Simulation summary

Formula; Space group; Method; Mean atomic volume [Å³/atom]
Ni2Cu5Sn4Sb4; No. 164; DFT-r2SCAN; 19.1